Task: estimate the HSE06 result for rock-salt MgSe [Fm-3m].
Answer: calculated Eg (direct) 3.59 eV
As measured, MgSe (zincblende, F-43m) has a band gap of 4.0 eV.

Q: What does r2SCAN give for Ba2GeSe3 [P31]?
A: The mass per unit volume is 4.73 g/cm³, the formation energy ΔEcp relative to the most competing phases is 126 meV per atom and the cohesive energy of the solid is 4.19 eV atom⁻¹.

Task: estimate the r2SCAN result for Rb4Co2W2N7 [P-1].
Answer: formation enthalpy -0.4 eV atom⁻¹

Q: What does r2SCAN give for Sm6Ni16Si7 [Fm-3m]?
A: The formation enthalpy is -0.6 eV atom⁻¹.

Task: estimate the r2SCAN+rVV10 result for K2Ir8BeAl5Ge2 [I4/mmm].
Answer: mass per unit volume 10.64 g/cm³, formation energy ΔEcp relative to the most competing phases 72 meV per atom, cohesive energy of the solid 5.88 eV atom⁻¹ and electronic density of states at the Fermi level N(EF) 0.38 per eV per atom

Q: What does r2SCAN give for NaPr9Si6O24S2 [P3]?
A: The mass per unit volume is 5.40 g/cm³ and the formation energy ΔEcp relative to the most competing phases is -14 meV per atom.

Q: What does r2SCAN give for CaCd(AsO4)(OH) [C2/c]?
A: The incompressibility is 81 GPa.

Q: What does r2SCAN+U, at 0 K, by one route give for Ca3WO6 [R3]?
A: The spontaneous polarization is 49.3 μC/cm².

Q: What does r2SCAN give for a (0001) slab of Zn11I2O18 [P-3]?
A: The surface energy γ is 0.4 J m-2.

Q: What does r2SCAN+rVV10 give for GeSbTe2I [P321]?
A: The formation enthalpy is -0.1 eV atom⁻¹.

Q: What does r2SCAN+rVV10 give for BaLu2Hf4S12 [Cmcm]?
A: The S vacancy formation energy E_vac at the surface is 4.54 eV.

Task: estimate the r2SCANh result for TlCuZn12S14 [R3].
Answer: formation enthalpy -0.9 eV atom⁻¹

Q: What does r2SCAN+U give for KMnSiO2F4 [P-1]?
A: The mass per unit volume is 2.71 g/cm³ and the formation energy ΔEcp relative to the most competing phases is 79 meV per atom.

Task: estimate the r2SCAN result for a (110) slab of Li6Ca3MgP2N8 [Pm] (remark: may be polar).
Answer: surface energy γ 1.1 J m-2

Task: estimate the r2SCAN result for YAgO2 [I41/amd].
Answer: mean atomic volume 16 Å³/atom

Task: estimate the r2SCAN result for Ba3Ta6Si4O26 [P-62m].
Answer: mass per unit volume 6.15 g/cm³, formation energy ΔEcp relative to the most competing phases -29 meV per atom and cohesive energy of the solid 6.98 eV atom⁻¹

Task: estimate the r2SCAN+rVV10 result for K7Tl3Hg9MoS20 [C2].
Answer: G 11 GPa and Young's modulus E 28 GPa

Q: What does r2SCAN give for Zr [I4/mcm]?
A: The formation enthalpy is 0.3 eV atom⁻¹.

Task: estimate the r2SCAN result for a (201) slab of Zr2Mo2C3 [C2/m].
Answer: surface energy γ 2.3 J m-2

Task: estimate the HSE06 result for CsSnF3 [R3m].
Answer: calculated Eg (direct) 4.26 eV

Task: estimate the r2SCAN result for a (112) slab of SrPd2As2 [I4/mmm].
Answer: WF 3.9 eV

Task: estimate the r2SCAN result for Cs2CaCl4 [Pbam].
Answer: mean atomic volume 36 Å³/atom

Task: estimate the derived from HSE06, and from the study of self-trapping (r2SCAN, with the carrier's self-interaction removed), with any spin-orbit correction result for CuAlCl4 [P-42c].
Answer: calculated band gap (including any spin-orbit correction) minus the self-trapped hole level depth 3.74 eV

Q: What does HSEsol give for LiZnGa3As4 [I222]?
A: The mean atomic volume is 20 Å³/atom.

Task: estimate the r2SCAN+rVV10 result for CsSbS6 [Pmn21].
Answer: formation enthalpy -0.4 eV atom⁻¹

Q: What does r2SCAN give for a (001) slab of LuZrGa4 [I-4m2] (remark: on the Lu side of (001), next to Lu)?
A: The dissociative adsorption barrier of gas-phase N2 (r2SCAN) is 0.01 eV.

Task: estimate the r2SCAN+U result for LiSr7Ta4V4O24 [P1].
Answer: mean atomic volume 12 Å³/atom

Q: What does r2SCAN give for LuCuThS4 [P4122]?
A: The G is 29 GPa and the Young's modulus E is 76 GPa.

Q: What does r2SCAN+rVV10 give for MgSnAs2 [Pna21]?
A: The incompressibility is 55 GPa.

Task: estimate the r2SCAN result for Ti3Cu4Sn4 [I-42m].
Answer: total magnetic moment per atom 0.0 μB/atom

Q: What does r2SCAN give for SrMgPI [P3m1]?
A: The calculated Eg is 2.5 eV.

Q: What does r2SCAN give for BaAl4S7 [Pmn21]?
A: The G is 21 GPa and the Young's modulus E is 52 GPa.